Calculated properties

Formula & Symmetry & Method & Remark & Result \\
\hline
trigonal InGa₂Al₃P₆ & P3m1 & DFT (PBEsol) & doubtful & static k value 11.7 \\
cubic ordered Hf₀.₅Zr₀.₅Mn₂ & F-43m & SevenNet-l3i5 (machine-learned potential) & - & lowest q = 0 optical phonon frequency ν_opt (minus sign if imaginary) 120.7 1/cm \\